Task: estimate the r2SCAN meta-GGA result for aluminum nickel fluoride (AlNiF6) in No. 148.
Answer: calculated band gap Eg 0.79 eV

Q: What does PET-MAD-S 1.6 (machine-learned potential) give for aluminum thallium antimonide (AlTlSb2) in No. 122 (using the AlTlBi2 cell parameters)?
A: The lowest ω_opt(Γ) (< 0 if imaginary) is 40.87 cm-1.